DFT results

Within r²SCAN molecular dynamics, the recoil ejection of SiCl3 from the surface of H-passivated Si0.5Ge0.5(100)-2×1 (one H on every dimer atom) after an uptake of 4.9 HCl/nm² (3.918 eV of recoil energy imparted along the outward normal to the entire SiCl3 moiety, attached via 1 Si–Ge bond with its Si lying 1.18 Å beneath the topmost atom, 1.22 nm² simulation cell, 0 K, single run) is found to have a maximum pull-back force F_max(SiCl3) of 1.96 eV/Å, an outward normal displacement Δz of SiCl3 at the force maximum of 0.800 Å, an ejection angle from the surface normal as the SiCl3 clears the surface of 7 °, an E_trans,∥(SiCl3) on clearing the surface of 0.00 eV, a rotational and vibrational kinetic energy of SiCl3 on leaving the surface of 0.09 eV and a substrate kinetic energy as SiCl3 escapes from the surface of 0.53 eV.
Within r²SCAN molecular dynamics, the recoil ejection of SiCl3 from the surface of dimerized Si(100) (2×1) precovered with one H per dimer atom and loaded with an additional 3.4 HCl per nm² (recoil: 4.373 eV to whole SiCl3, direction: outward normal, surface attachment: 1 Si-Si bond, depth of group's Si below highest atom: 1.19 Å, cell: 1.18 nm², temperature: 0 K, one trajectory) is found to have a maximum pull-back force F_max(SiCl3) of 2.13 eV/Å, an outward normal displacement Δz of SiCl3 at the force maximum of 1.41 Å, an ejection angle from the surface normal as the SiCl3 clears the surface of 11 °, an E_trans,∥(SiCl3) on clearing the surface of 0.01 eV, a rotational and vibrational kinetic energy of SiCl3 on leaving the surface of 0.06 eV and a substrate kinetic energy as SiCl3 escapes from the surface of 0.91 eV.